MS-PBEl run on Lu6NbO12 in R-3 finished: V/N = 13.0 A^3/atom
r²SCAN run on NaIn3As2Te2 in P-4m2 finished: electron band mass = 0.08 m₀